Cu<sub>2</sub>CdSiSeS<sub>3</sub> (No. 8) | r2SCAN+rVV10 | formation energy from the elements -0.59 eV atom⁻¹
RuO(OH) (Pmn21) | DFT (r2SCAN) | formation energy from the elements -0.99 eV atom⁻¹
oxygen difluoride (No. 41) | r2SCAN+rVV10 | formation energy from the elements -0.02 eV atom⁻¹
TlAgZn<sub>2</sub>As<sub>2</sub>Se<sub>6</sub> (No. 23) | DFT (r2SCAN) | formation energy from the elements -0.43 eV atom⁻¹
Hg<sub>2</sub>GaTe<sub>3</sub>I (No. 8) | r2SCAN+rVV10 | formation energy from the elements -0.28 eV atom⁻¹
Ga<sub>2</sub>Al<sub>2</sub>Hf<sub>3</sub>Sn<sub>2</sub>O<sub>16</sub> (No. 12) | DFT (PBEsol) | formation energy from the elements -2.65 eV atom⁻¹
ytterbium beryllium phosphide (YbBe<sub>2</sub>P<sub>2</sub>) (No. 164) | r2SCAN+rVV10 | formation energy from the elements -0.91 eV atom⁻¹
LaNb3O6 (P6322) | r2SCANh | formation energy from the elements -3.01 eV atom⁻¹
intermetallic Ir<sub>2</sub>MnSn (No. 225) | DFT (r2SCAN) | formation energy from the elements -0.31 eV atom⁻¹
LaCdGaTiO<sub>6</sub> (No. 7) | r2SCANh | formation energy from the elements -2.77 eV atom⁻¹
TeSeO<sub>4</sub> (No. 55) | HSE06+D3 | formation energy from the elements -0.81 eV atom⁻¹
intermetallic Na<sub>2</sub>Ba<sub>6</sub>Pd (No. 225) | optB86b-vdW | formation energy from the elements -0.13 eV atom⁻¹
Al<sub>4</sub>SiO<sub>8</sub> (No. 115) | DFT (r2SCAN) | formation energy from the elements -3.19 eV atom⁻¹
Ba12PdAu6 (R-3) | DFT (r2SCAN) | formation energy from the elements -0.57 eV atom⁻¹
sodium thorium antimonide (NaThSb<sub>2</sub>) (No. 57) | optB86b-vdW | formation energy from the elements -0.55 eV atom⁻¹
4H-indium mononitride (No. 186) | DFT (r2SCAN) | formation energy from the elements -0.09 eV atom⁻¹ [experiment: InN (wurtzite, P63mc): formation enthalpy = -17.6 kJ/mol (298 K)]